DFT results

At the PBEsol level, Ti60Si15C25 (amorphous) (rapidly cooled from the liquid state) (remark: some light atoms bonded to each other; a learned potential made the glass) shows a shortest distance from Si to the nearest Si of 2.31 Å, a shortest distance from Si to the nearest C of 1.88 Å, a shortest distance from Si to the nearest Ti of 2.38 Å, a shortest distance from C to the nearest C of 1.44 Å, a shortest distance from C to the nearest Ti of 1.98 Å and a shortest distance from Ti to the nearest Ti of 2.42 Å.